FeAsO<sub>4</sub> (#74), element: Li / the filling of voids (r2SCAN+U), in part estimated by learned potentials / energy above competing phases after full Li insertion: 57 meV per atom
CrV<sub>3</sub>O<sub>5</sub>F (#1) / r2SCAN+rVV10 / ΔH<sub>f</sub>: -2.63 eV/atom
GePH<sub>2</sub> (#80) / r²SCAN / magnetization M: 0.00 Bohr magnetons per atom
In2ClF (P21/m) / r2SCAN+rVV10 / volumetric mass density: 4.84 g cm⁻³ / atomization energy per atom: 3.26 eV/atom